First-principles data

| Compound | Symmetry | Case | Method | Result |
|---|---|---|---|---|
| Sc3Ni4Ge2Si2 | Immm | neutral Ge-on-Si antisite, 33-atom cell, from the pure elements | r²SCAN | energy of formation 0.5 eV |
| Ga2SnBi2 | I4/mmm | (101) surface, 11.2 Å film | PBEsol | E<sub>vac</sub> − E<sub>F</sub> 4.2 eV |
| Fe<sub>2</sub>ThSi<sub>2</sub>(100) | No. 139 | d<sub>slab</sub> = 6.0 Å | PBEsol | E<sub>vac</sub> − E<sub>F</sub> 4.2 eV |
| Cr<sub>4</sub>Mo<sub>2</sub>V<sub>3</sub>(10-10) | No. 164 | d<sub>slab</sub> = 3.6 Å | N12 | calculated band-gap energy 0.0 eV |
| Ti3Cu3O | Fd-3m | C substituting for O, 1 in 4 | PBEsol | energy of substitution 3.5 eV |
| D88 pentatitanium trisilicide | - | lithium substitutional on titanium (Li<sub>Ti</sub>) (15-fold site), substituted fraction x = 1/20 | PBEsol | D(E) averaged from about 0.4 eV below to about 0.4 eV above E<sub>F</sub> 0.681 states/eV per atom |
| Ca2ZnNAs | P21/m | (100) surface, 19.0 Å film | PBEsol+D3 | ionisation energy 1.9 eV |
| PdTa<sub>2</sub>Ti<sub>5</sub> | No. 42 | neutral tantalum-site vacancy (V<sub>Ta</sub>), 32-site supercell | r2SCAN+D3(BJ) | D(E) averaged from about 0.4 eV below to about 0.4 eV above E<sub>F</sub> 1.276 states/eV per atom |